Simulation summary

compound  symmetry  method  result
MgNi4P3  P4/mmm, No. 123  r2SCAN meta-GGA  formation energy -0.58 eV/atom
C17H12ClNO2  P-1, No. 2  r2SCAN+rVV10  convex hull distance ΔE_hull 235 meV atom⁻¹; cohesion energy 5.31 eV/atom; D_calc 1.55 g/cm³
Ni6SbSe2  I4mm, No. 107  r2SCAN meta-GGA  formation energy -0.18 eV/atom
C14H12O3  P-1  r2SCAN+rVV10 shifted to the HSE06 gap  direct absorption edge (α = 1 μm⁻¹) 4.15 eV; calculated optical absorption onset relative to Eg 0.11 eV; direct absorption edge (α = 10 μm⁻¹) 4.32 eV; direct optical absorption coefficient α at λ = 589 nm 0.00 per μm; photovoltaic efficiency limit of a 0.5 μm film from direct optical transitions 0.0 %
C6H8N4O4  Cc, No. 9  HSE06 hybrid DFT  calculated band gap 3.77 eV
Tl2CdSe4  I-4, No. 82  r2SCAN+rVV10  Tl 6s orbital occupancy per atom 1.3; DOS-weighted average of E − E_VBM over occupied Tl 6s states -6.25 eV; Tl 6p orbital occupancy per atom 1.5; Cd 4d orbital occupancy per atom 10; DOS-weighted average of E − E_VBM over occupied Cd 4d states -7.96 eV; Se 4p orbital occupancy per atom 4.6
Mg3In2Se6  R3, No. 146  r2SCAN+rVV10 shifted to the HSE06 gap  long-wavelength limit of the optical refractive index n∞ 2.32; optical dielectric constant 5.38; real refractive index (589 nm) 2.52; birefringence Δn at long wavelengths 0.025; birefringence Δn at 589 nm 0.016; direct absorption edge (α = 1 μm⁻¹) 2.36 eV
Y4Ni2Ge4Bi  C2/m, No. 12  r2SCAN meta-GGA  Ni-site Vzz 1.65 ×10²¹ V/m²; quadrupole asymmetry parameter for nickel 0.44; abs(CQ) for Ni 6.47 MHz; highest nuclear quadrupole resonance frequency of nickel 3.34 MHz; Bi-site Vzz -66.5 ×10²¹ V/m²; quadrupole asymmetry parameter for bismuth 0.49
Sr2ZnPtO6  I4/m, No. 87  r2SCAN meta-GGA  calculated E_CBM − E_VBM in the gapped spin channel 2.15 eV
LaSnS3  Pnma, No. 62  r2SCAN meta-GGA  ħω_p (intraband, unscreened) 2.11 eV; lowest unscreened intraband plasma energy over electric-field directions 1.59 eV; energy of the lowest-lying plasmon 16.28 eV; solar absorptance at zero transmittance 69 %; visible transmittance T_vis at a film thickness of 10 nm 48 %; spectral extent of optical hyperbolicity 0.00 eV
Y6InP2S3  C2/m, No. 12  r2SCAN meta-GGA  imaginary part of the interband dielectric function at 0.5 eV 29; imaginary part of the interband dielectric function at 0.75 eV 18; imaginary part of the interband dielectric function at 1 eV 16; imaginary part of the interband dielectric function at 1.25 eV 14; imaginary part of the interband dielectric function at 1.5 eV 11; imaginary part of the interband dielectric function at 2 eV 7.0
PtCu5Au6  Immm, No. 71  r2SCAN meta-GGA  N(EF) 0.29 per eV per atom
Na5P3O10 (sodium tripolyphosphate)  C2/c, No. 15  r2SCAN meta-GGA  electron effective mass at 12° from the normal to the ab plane 0.52 m₀; conduction-band effective mass at 12° from the a axis 0.54 m₀; electron mass parallel to the b-axis 0.55 m₀
LaFe4Al8  I4/mmm, No. 139  r2SCAN meta-GGA  Al 3p orbital occupancy per atom 2.3; band center ε_3p − EF of occupied Al states -3.71 eV
C22H10Cl2F2O4  P21/c, No. 14  r2SCAN+rVV10  convex hull distance ΔE_hull 281 meV atom⁻¹; cohesion energy 5.49 eV/atom; D_calc 1.71 g/cm³
Sr2RhAuC  P4/mmm, No. 123  r2SCAN meta-GGA  Rh 4d orbital occupancy per atom 8.3; band center ε_4d − EF of occupied Rh states -2.44 eV; Au 5d orbital occupancy per atom 9.9; band center ε_5d − EF of occupied Au states -4.29 eV; C 2p orbital occupancy per atom 3.5; band center ε_2p − EF of occupied C states -2.72 eV